First-principles data

HISS run on monoclinic hafnium oxide, N in an interstitial position, net spin 0 μB at charge +3 and 1 μB at charge +2 (remark: the host also self-traps holes; such values missed their lab check) finished: optical ionization energy (vertical) for hole detrapping from charge +3 = 2.83 eV